Simulation summary

Formula, Space group, System, Method, Remark, Isotropic hyperfine coupling constant of ¹⁷⁷Hf [MHz], Axial hyperfine constant b of hafnium-177 with A∥ = a + 2b [MHz]
monoclinic HfO2, P21/c, "interstitial Ti, charge +3, spin 1/2, about C1 symmetry, nucleus: Hf with 7 O at 1.99 to 2.34 Å and 1 Ti at 2.57 Å, 2.57 Å from the atom with the most spin", DD-PBE0 on HSE06 geometries, hardly checked against measurements for such a metal; the isotropic part lacks core polarization, 3.24, 5.04